ordered Mg0.5Zn0.5Sn2O5 in Amm2, +1% biaxial strain in the (001) plane by rigid-ion Morse (force field) -> energy relative to the unstrained cell 2.461 meV/atom, mean in-plane stress, positive in tension 3.009 GPa